## KAgF6 in R-3m
GW (G₀W₀@r²SCAN) results
calculated min. direct gap: 5.350 eV

## HfRh<sub>2</sub>Al<sub>5</sub> in I4/mmm, V<sub>Rh</sub><sup>0</sup>, 40-atom cell
OFR2 results
density of states N(E) averaged over approximately E<sub>F</sub> ± 0.4 eV: 0.373 states/eV per atom

## Na<sub>3</sub>Cu<sub>3</sub>P<sub>2</sub>Se<sub>2</sub>S<sub>6</sub> in P1
PET-OMat-S+D3(BJ) (machine-learned potential) results
formation enthalpy: -0.58 eV per atom

## Mg<sub>2</sub>HgZnTe<sub>4</sub> in P3m1, (11-20) slab, 6.7 Å film
r²SCAN results
conduction band minimum below the vacuum level: 3.50 eV